Calculated properties

Compound & Space group & System & Functional & Remark & Result \\
\hline
alpha-alumina & R-3c, rhombohedral & pair made of a Cl-on-O substitution and a Si-on-Al substitution ($\mathrm{Cl_{O}}$–$\mathrm{Si_{Al}}$), charge -1, spin 1/2, about C1 symmetry, nucleus: O with 1 Si at 1.87 Å and 3 Al at 1.88 to 1.95 Å, 1.87 Å from the atom with the most spin & DD-PBE0 on HSE06 geometries & - & isotropic ¹⁷O HFCC -25.3 MHz; axial component of the ¹⁷O hyperfine tensor, (A∥ − A$_{iso}$)/2 -6.46 MHz; ¹⁷O NQCC -1.86 MHz; Voronoi spin population of the atom 0.045 electrons \\
monoclinic hafnium oxide & P2$_1$/c, monoclinic & pair made of an Y-on-Hf substitution and the H interstitial ($\mathrm{Y_{Hf}}$–$\mathrm{H_{i}}$), charge +1, spin 1/2, about C1 symmetry, nucleus: O with 3 Hf at 2.05 to 2.14 Å, 2.68 Å from the atom with the most spin & PBEsol on HSE06 geometries & - & isotropic ¹⁷O HFCC -2.40 MHz; axial component of the ¹⁷O hyperfine tensor, (A∥ − A$_{iso}$)/2 -9.35 MHz; ¹⁷O NQCC -0.08 MHz; Voronoi spin population of the atom 0.059 electrons \\
monoclinic zirconia & P2$_1$/c, monoclinic & Y-on-Zr substitution ($\mathrm{Y_{Zr}}$), charge +1, spin 1, about C1 symmetry, nucleus: O with 2 Zr at 2.01 to 2.14 Å and 1 Y at 2.17 Å, 2.83 Å from the atom with the most spin & r²SCAN on HSE06 geometries & a lower, rearranged state exists; in a test radical the isotropic part was over 25% off the all-electron value & isotropic ¹⁷O HFCC -5.14 MHz; axial component of the ¹⁷O hyperfine tensor, (A∥ − A$_{iso}$)/2 -4.10 MHz \\